Calculated properties

With DFT (r2SCAN), we obtain for La2Pd2AsPO2 (P4mm) (at 300 K) (remark: metallic, and in good metals electrons carry most of the heat; the lattice part leaves out scattering by electrons, so may be too high) a κ$_{lat}$ of 3.3 W/mK, a lattice thermal conductivity κ$_{pure}$ of isotopically pure material of 3.3 W/mK, a phonon thermal conductivity κ$_{ph}$ in grains of size 100 nm of 2.6 W/mK, a lattice thermal diffusivity (D$_{lat}$) of 1.6 mm²/s, a constant-volume heat capacity of 2.06 MJ/(m³ K) and a heat-capacity-weighted mean anharmonic linewidth relative to frequency (%) of 2.9.

With DFT (r2SCAN), we obtain for orthorhombic Li$_{2}$Si$_{2}$O$_{5}$ (Ccc2, No. 37) (temp. 600 K) a κ$_{lat}$ of 4.3 W/mK, a lattice thermal conductivity κ$_{pure}$ of isotopically pure material of 4.3 W/mK, a phonon thermal conductivity κ$_{ph}$ in grains of size 100 nm of 3.4 W/mK, a lattice thermal diffusivity (D$_{lat}$) of 1.4 mm²/s, a constant-volume heat capacity of 3.16 MJ/(m³ K) and a heat-capacity-weighted mean anharmonic linewidth relative to frequency (%) of 3.9.

Calculations on tetragonal SnMnAg$_{2}$S$_{4}$ (I$\bar{4}$2m, No. 121) (temp. 300 K) with DFT (r2SCAN) yield a κ$_{lat}$ of 0.98 W/mK, a lattice thermal conductivity κ$_{pure}$ of isotopically pure material of 0.99 W/mK, a phonon thermal conductivity κ$_{ph}$ in grains of size 100 nm of 0.81 W/mK, a lattice thermal diffusivity (D$_{lat}$) of 0.60 mm²/s, a constant-volume heat capacity of 1.63 MJ/(m³ K) and a heat-capacity-weighted mean anharmonic linewidth relative to frequency (%) of 4.6.

With DFT (r2SCAN), we obtain for Th3N4 (R-3m) (at 300 K) a lattice thermal conductivity along the a axis of 5.9 W/mK, a b-axis lattice thermal conductivity of 5.9 W/mK and a lattice part of the thermal conductivity along c of 4.5 W/mK.

With DFT (r2SCAN), we obtain for triclinic ZrSr$_{4}$N$_{4}$ (P$\bar{1}$, No. 2) (temp. 300 K) a κ$_{lat}$ of 3.0 W/mK, a lattice thermal conductivity κ$_{pure}$ of isotopically pure material of 3.0 W/mK, a phonon thermal conductivity κ$_{ph}$ in grains of size 100 nm of 2.1 W/mK, a lattice thermal diffusivity (D$_{lat}$) of 1.7 mm²/s, a constant-volume heat capacity of 1.81 MJ/(m³ K) and a heat-capacity-weighted mean anharmonic linewidth relative to frequency (%) of 3.0.

Calculations on BaSe2S (P-421m) (at 300 K) with r²SCAN+rVV10 yield a κ$_{lat}$ of 1.4 W/mK, a lattice thermal conductivity κ$_{pure}$ of isotopically pure material of 1.4 W/mK, a phonon thermal conductivity κ$_{ph}$ in grains of size 100 nm of 1.1 W/mK, a lattice thermal diffusivity (D$_{lat}$) of 0.95 mm²/s, a constant-volume heat capacity of 1.43 MJ/(m³ K) and a heat-capacity-weighted mean anharmonic linewidth relative to frequency (%) of 3.0.

Calculations on tetragonal MgCu$_{2}$SiSe$_{4}$ (I$\bar{4}$2m, No. 121) (temp. 600 K) with DFT (r2SCAN) yield a κ$_{lat}$ of 2.1 W/mK, a lattice thermal conductivity κ$_{pure}$ of isotopically pure material of 2.1 W/mK, a phonon thermal conductivity κ$_{ph}$ in grains of size 100 nm of 1.3 W/mK, a lattice thermal diffusivity (D$_{lat}$) of 1.1 mm²/s, a constant-volume heat capacity of 1.85 MJ/(m³ K) and a heat-capacity-weighted mean anharmonic linewidth relative to frequency (%) of 5.7.

With DFT (r2SCAN), we obtain for rhombohedral HfBa$_{4}$O$_{6}$ (R$\bar{3}$c, No. 167) (temp. 300 K) a κ$_{lat}$ of 2.3 W/mK, a lattice thermal conductivity κ$_{pure}$ of isotopically pure material of 2.3 W/mK, a phonon thermal conductivity κ$_{ph}$ in grains of size 100 nm of 1.9 W/mK, a lattice thermal diffusivity (D$_{lat}$) of 1.2 mm²/s, a constant-volume heat capacity of 2.00 MJ/(m³ K) and a heat-capacity-weighted mean anharmonic linewidth relative to frequency (%) of 3.1.

With r²SCAN+rVV10, we obtain for monoclinic HfS$_{3}$ (P2$_{1}$/m, No. 11) (temp. 300 K) a lattice thermal conductivity along the a axis of 11 W/mK, a b-axis lattice thermal conductivity of 24 W/mK and a lattice part of the thermal conductivity along c of 1.8 W/mK.

With DFT (r2SCAN), we obtain for trigonal RuAlInO$_{6}$ (P$\bar{3}$1c, No. 163) (temp. 600 K) (remark: metallic, and in good metals electrons carry most of the heat; the lattice part leaves out scattering by electrons, so may be too high) a lattice thermal conductivity along the a axis of 4.7 W/mK, a b-axis lattice thermal conductivity of 4.7 W/mK and a lattice part of the thermal conductivity along c of 4.0 W/mK.

Calculations on triclinic VAl$_{2}$MgO$_{6}$ (P1, No. 1) (temp. 300 K) with r²SCAN+U yield a κ$_{lat}$ of 13 W/mK, a lattice thermal conductivity κ$_{pure}$ of isotopically pure material of 13 W/mK, a phonon thermal conductivity κ$_{ph}$ in grains of size 100 nm of 8.2 W/mK, a lattice thermal diffusivity (D$_{lat}$) of 4.2 mm²/s, a constant-volume heat capacity of 3.10 MJ/(m³ K) and a heat-capacity-weighted mean anharmonic linewidth relative to frequency (%) of 1.4.

With DFT (r2SCAN), we obtain for monoclinic Bi$_{2}$Ca$_{2}$O$_{2}$S$_{3}$ (C2/m, No. 12) (temp. 300 K) a κ$_{lat}$ of 2.1 W/mK, a lattice thermal conductivity κ$_{pure}$ of isotopically pure material of 2.1 W/mK, a phonon thermal conductivity κ$_{ph}$ in grains of size 100 nm of 1.6 W/mK, a lattice thermal diffusivity (D$_{lat}$) of 1.2 mm²/s, a constant-volume heat capacity of 1.72 MJ/(m³ K) and a heat-capacity-weighted mean anharmonic linewidth relative to frequency (%) of 4.0.